Relaxed structures from a DFT study of Ta on Al's site in Ga3AlAs4 (P-43m)

They can include metastable forms and reference structures, such as a clean host or a free molecule. Learned potentials proposed many of the starting structures, and made any amorphous part.

A periodic cell (Al5As24Ga18Ta, net moment 2 μB), relaxed in DD-RSH-CAM:
48
Lattice="-5.6712 -5.6712 5.6712 -5.6712 5.6712 5.6712 -5.6712 0 -11.3425" pbc="T T T"
As -7.072 1.404 -7.096
Ga -8.485 -2.809 -5.676
Al -5.662 0.003 -5.68
Ga -8.482 2.811 -5.671
As -7.07 -1.396 -4.26
As -9.925 1.41 -4.259
As -9.886 -4.211 -4.212
Ga -2.862 0 -2.862
Ga -11.343 -2.806 -2.815
Ga -5.67 -2.829 -2.839
Ga -8.503 0.005 -2.838
Ga -11.331 2.809 -2.811
As -7.076 -4.244 -1.402
As -9.925 -1.39 -1.399
As -4.261 -1.413 -1.417
As -12.757 1.405 -1.399
As -7.081 1.419 -1.418
As -9.921 4.26 -1.413
Ga -8.508 -2.827 -0.003
Al -11.345 0.005 0.016
Al -5.672 0.005 -0.015
Ta -0.005 0.003 0.003
Ga -8.508 2.835 -0.003
As -9.938 -4.244 1.399
As -12.753 -1.414 1.416
As -7.09 -1.392 1.397
As -9.931 1.42 1.415
As -4.257 1.406 1.398
As -7.095 4.258 1.41
Ga -11.345 -2.83 2.835
Ga -5.672 -2.807 2.811
Ga -8.512 0.005 2.833
Ga -5.684 2.812 2.809
Ga -14.152 0 2.857
Ga -2.859 0.002 2.852
As -7.13 -4.21 4.21
As -4.219 4.209 4.216
As -9.945 -1.393 4.256
As -4.268 -1.409 4.267
As -7.088 1.409 4.255
Ga -8.531 -2.809 5.67
Al -11.355 0.003 5.68
Al -5.674 0.006 5.673
Ga -8.533 2.808 5.666
As -7.079 -1.409 7.077
As -9.944 1.405 7.093
As -7.13 4.203 7.13
Ga -8.487 0.005 8.489

A periodic cell (Al5As24Ga18Ta, charge -2, net moment 2 μB), relaxed in DD-RSH-CAM:
48
Lattice="-5.6712 -5.6712 5.6712 -5.6712 5.6712 5.6712 -5.6712 0 -11.3425" pbc="T T T"
As -9.947 -1.405 -7.064
As -7.054 1.399 -7.118
Ga -8.5 -2.811 -5.658
Al -5.654 0.016 -5.687
Ga -8.483 2.814 -5.71
Ta -11.379 5.583 -5.63
As -9.895 -4.252 -4.262
As -7.068 -1.368 -4.261
As -9.929 1.422 -4.268
Ga -11.31 -2.826 -2.857
Ga -14.145 -0.008 -2.857
Ga -5.68 -2.813 -2.837
Ga -8.511 0.025 -2.84
Ga -2.843 0.014 -2.841
Ga -11.354 2.808 -2.809
As -15.541 -1.419 -1.463
As -7.085 -4.233 -1.4
As -9.934 -1.381 -1.403
As -4.255 -1.422 -1.412
As -12.764 1.396 -1.384
As -7.077 1.434 -1.422
As -9.922 4.256 -1.42
Ga -8.505 -2.8 -0.005
Al -11.351 0 0.022
Al -5.668 0.007 -0.021
Ga -8.508 2.837 -0.002
As -9.925 -4.233 1.395
As -12.759 -1.43 1.415
As -7.081 -1.38 1.397
As -9.942 1.433 1.42
As -4.252 1.409 1.381
As -7.095 4.252 1.417
As -1.522 -1.483 1.506
Ga -11.332 -2.821 2.832
Ga -5.688 -2.82 2.841
Ga -14.165 0.012 2.835
Ga -8.504 0.025 2.831
Ga -5.646 2.828 2.822
Ga -2.872 0.009 2.854
As -7.092 -4.252 4.239
As -9.943 -1.374 4.255
As -7.081 1.419 4.258
Ga -8.504 -2.818 5.638
Al -11.363 0.009 5.684
Al -5.676 -0.007 5.673
Ga -8.546 2.791 5.687
As -7.069 -1.416 7.062
As -9.96 1.386 7.113

A periodic cell (Al5As24Ga18Ta, charge -4), relaxed in DD-RSH-CAM with forces of up to 0.11 eV/Å left:
48
Lattice="-5.6712 -5.6712 5.6712 -5.6712 5.6712 5.6712 -5.6712 0 -11.3425" pbc="T T T"
As -7.131 1.397 -7.103
Ga -8.501 -2.831 -5.78
Al -5.666 0.038 -5.701
Ga -8.558 2.879 -5.746
Ta -11.079 -5.379 -5.389
As -7.088 -1.378 -4.316
As -9.942 1.433 -4.276
As -9.603 -4.03 -3.955
Ga -8.529 0.007 -2.869
Ga -11.418 2.867 -2.894
Ga -11.421 -2.82 -2.839
Ga -5.709 -2.8 -2.829
Ga -14.193 -0.069 -2.818
Ga -2.803 0.008 -2.832
As -9.975 -1.376 -1.414
As -4.246 -1.435 -1.421
As -12.737 1.382 -1.441
As -7.083 1.402 -1.43
As -9.952 4.223 -1.398
Ga -8.525 -2.803 -0.026
Al -11.358 0.019 0.029
Al -5.653 -0.005 -0.034
Ga -8.493 2.834 -0.001
As -1.34 -1.284 1.316
As -9.914 -4.249 1.385
As -12.739 -1.448 1.413
As -7.099 -1.371 1.386
As -9.951 1.446 1.43
As -4.246 1.382 1.377
As -7.069 4.224 1.428
Ga -5.759 -2.886 2.842
Ga -11.322 -2.841 2.829
Ga -2.851 -0.072 2.789
Ga -8.508 0.034 2.844
Ga -14.097 -0.1 2.926
Ga -5.573 2.836 2.873
As -4.316 -1.429 4.235
As -7.01 -4.367 4.33
As -9.947 -1.377 4.261
As -12.72 1.413 4.32
As -7.083 1.441 4.269
Ga -8.501 -2.898 5.587
Al -11.338 0.007 5.733
Al -5.689 -0.008 5.666
Ga -8.489 2.84 5.76
As -7.119 -1.434 7.034
As -9.936 1.392 7.137
As -10.021 -1.268 10.016

A periodic cell (Al5As24Ga18Ta, charge -4, net moment 2 μB), relaxed in DD-RSH-CAM:
48
Lattice="-5.6712 -5.6712 5.6712 -5.6712 5.6712 5.6712 -5.6712 0 -11.3425" pbc="T T T"
As -7.079 1.407 -7.114
As -9.958 -1.447 -7.042
Al -11.336 -0.016 -5.665
Al -5.663 0.041 -5.692
Ga -8.491 2.857 -5.709
Ga -8.49 -2.823 -5.624
Ta -11.35 5.613 -5.618
As -12.706 -1.458 -4.294
As -7.064 -1.341 -4.254
As -9.938 1.453 -4.271
As -9.865 -4.275 -4.214
Ga -14.103 -0.039 -2.867
Ga -2.872 0.017 -2.883
Ga -11.281 -2.835 -2.831
Ga -5.678 -2.8 -2.829
Ga -8.508 0.066 -2.843
Ga -11.368 2.845 -2.805
As -15.535 -1.376 -1.467
As -7.054 -4.214 -1.355
As -4.253 -1.409 -1.415
As -9.918 -1.346 -1.397
As -12.761 1.395 -1.38
As -7.062 1.444 -1.411
As -9.925 4.271 -1.402
Ga -8.491 -2.762 0.009
Al -11.348 0.011 0.033
Al -5.658 0.007 -0.017
Ga -8.507 2.844 0.004
As -9.95 -4.195 1.37
As -12.753 -1.407 1.428
As -7.06 -1.365 1.42
As -9.938 1.437 1.43
As -4.247 1.397 1.396
As -7.09 4.261 1.411
As -1.506 -1.429 1.505
Ga -11.324 -2.79 2.845
Ga -8.479 0.053 2.849
Ga -5.632 2.859 2.828
Ga -5.686 -2.873 2.853
Ga -14.137 0.021 2.88
Ga -2.893 -0.015 2.877
As -7.102 -4.32 4.218
As -9.92 -1.356 4.268
As -7.061 1.453 4.282
Ga -8.481 -2.864 5.625
Al -11.341 0.015 5.703
Ga -8.533 2.831 5.707
As -9.919 1.373 7.123

A periodic cell (Al5As24Ga18Ta, charge -3, net moment 1 μB), relaxed in DD-RSH-CAM with forces of up to 0.17 eV/Å left:
48
Lattice="-5.6712 -5.6712 5.6712 -5.6712 5.6712 5.6712 -5.6712 0 -11.3425" pbc="T T T"
As -7.097 1.405 -7.117
Ga -8.486 -2.783 -5.737
Al -5.654 0.039 -5.697
Ga -8.533 2.851 -5.729
Ta -11.1 -5.461 -5.413
As -7.07 -1.356 -4.289
As -9.939 1.426 -4.271
As -9.651 -4.028 -3.988
Ga -8.521 0.018 -2.854
Ga -11.401 2.841 -2.863
Ga -11.392 -2.772 -2.817
Ga -5.703 -2.799 -2.826
Ga -2.823 0.015 -2.849
As -9.954 -1.354 -1.391
As -4.253 -1.417 -1.42
As -12.763 1.391 -1.406
As -7.077 1.414 -1.422
As -9.948 4.232 -1.405
Ga -8.514 -2.806 -0.025
Al -11.351 0.034 0.042
Al -5.663 -0.001 -0.016
Ga -8.494 2.842 -0.006
As -1.392 -1.373 1.349
As -9.919 -4.238 1.38
As -12.744 -1.438 1.406
As -7.092 -1.387 1.396
As -4.244 1.397 1.388
As -9.937 1.458 1.437
As -7.071 4.243 1.416
Ga -11.328 -2.837 2.825
Ga -8.518 0.012 2.833
Ga -2.842 -0.046 2.794
Ga -5.639 2.817 2.84
Ga -5.742 -2.876 2.851
Ga -14.116 -0.083 2.9
As -4.294 -1.412 4.235
As -7.028 -4.372 4.311
As -9.94 -1.394 4.261
As -12.725 1.411 4.303
As -7.092 1.415 4.26
As -4.327 4.302 4.289
Ga -8.487 -2.882 5.604
Al -11.328 0.009 5.711
Al -5.68 -0.005 5.669
Ga -8.518 2.826 5.705
As -7.111 -1.414 7.056
As -9.933 1.399 7.128
Ga -8.53 -0.046 8.528

A periodic cell (Al5As24Ga18Ta, charge -1, net moment 1 μB), relaxed in DD-RSH-CAM:
48
Lattice="-5.6712 -5.6712 5.6712 -5.6712 5.6712 5.6712 -5.6712 0 -11.3425" pbc="T T T"
As -7.051 1.4 -7.108
Ga -8.495 -2.806 -5.674
Al -5.655 0.003 -5.691
Ga -8.491 2.799 -5.701
As -7.065 -1.386 -4.267
As -9.924 1.401 -4.262
As -9.888 -4.237 -4.233
Ga -2.851 -0.006 -2.859
Ga -11.327 -2.806 -2.839
Ga -5.672 -2.825 -2.844
Ga -8.502 0.008 -2.84
Ga -11.35 2.804 -2.826
As -7.077 -4.245 -1.407
As -9.927 -1.385 -1.398
As -4.253 -1.428 -1.418
As -12.758 1.401 -1.393
As -7.077 1.422 -1.419
As -9.922 4.251 -1.423
Ga -8.508 -2.825 -0.008
Al -11.351 0.001 0.016
Al -5.662 0 -0.024
Ga -8.505 2.839 -0.007
As -9.933 -4.246 1.397
As -12.754 -1.432 1.406
As -7.083 -1.39 1.386
As -9.934 1.425 1.41
As -4.25 1.402 1.379
As -7.087 4.249 1.41
Ga -11.338 -2.827 2.832
Ga -5.678 -2.806 2.822
Ga -14.152 -0.007 2.843
Ga -8.508 0.008 2.825
Ga -2.845 0.008 2.837
Ga -5.657 2.806 2.813
As -7.115 -4.235 4.216
As -7.084 1.401 4.249
As -9.947 -1.38 4.253
As -4.259 -1.39 4.257
Ga -8.516 -2.806 5.65
Ta -5.677 -5.667 5.669
Al -11.356 0.006 5.683
Al -5.67 0.004 5.666
Ga -8.52 2.797 5.685
As -7.079 -1.394 7.071
As -9.952 1.399 7.096
As -7.116 4.225 7.114
Ga -8.49 0.003 8.491
As -9.898 -1.438 9.894

A periodic cell (Al5As24Ga18Ta, charge -1, net moment 3 μB), relaxed in DD-RSH-CAM:
48
Lattice="-5.6712 -5.6712 5.6712 -5.6712 5.6712 5.6712 -5.6712 0 -11.3425" pbc="T T T"
As -7.055 1.395 -7.113
Ga -8.498 -2.822 -5.66
Al -5.645 0.01 -5.683
Ga -8.475 2.812 -5.703
Ta -11.358 5.565 -5.653
As -9.905 -4.244 -4.266
As -7.069 -1.376 -4.268
As -9.928 1.43 -4.271
Ga -11.316 -2.834 -2.857
Ga -14.137 -0.002 -2.87
Ga -5.672 -2.81 -2.842
Ga -8.508 0.017 -2.846
Ga -2.84 0.021 -2.843
Ga -11.353 2.813 -2.813
As -15.514 -1.446 -1.49
As -7.084 -4.235 -1.411
As -9.936 -1.384 -1.414
As -4.252 -1.413 -1.417
As -12.764 1.399 -1.393
As -7.078 1.43 -1.432
As -9.918 4.26 -1.429
Ga -8.502 -2.795 -0.01
Al -11.343 0.006 0.015
Al -5.67 0.01 -0.028
Ga -8.505 2.843 -0.008
As -9.918 -4.232 1.395
As -12.759 -1.416 1.406
As -7.073 -1.382 1.397
As -9.931 1.427 1.416
As -4.251 1.407 1.382
As -7.093 4.258 1.416
As -1.518 -1.482 1.499
Ga -11.336 -2.813 2.826
Ga -5.686 -2.831 2.837
Ga -14.167 0.019 2.829
Ga -8.5 0.016 2.83
Ga -5.652 2.825 2.81
Ga -2.873 0.006 2.855
As -7.088 -4.247 4.243
As -9.934 -1.382 4.253
As -4.273 -1.42 4.275
As -7.08 1.429 4.256
Ga -8.503 -2.829 5.64
Al -11.363 0.004 5.67
Al -5.668 -0.003 5.664
Ga -8.544 2.8 5.682
As -7.058 -1.423 7.05
As -9.956 1.387 7.103
